DFT results

## CuK4O4 (space group No. 8)
r²SCAN results
ρ: 2.96 g/cm^3
energy relative to competing phases: 29 meV atom⁻¹
atomisation energy per atom: 3.24 eV per atom

## FeLaSrO4 (space group No. 129)
r2SCAN+U results
ρ: 6.00 g/cm^3
energy relative to competing phases: -16 meV atom⁻¹